Formula, Space group, Method, Remark, Enthalpy of formation [eV/atom]
HfZrCTe, P-3m1, hybrid DFT (HSE06), doubtful: it includes the strain energy of another functional's geometry, -1.03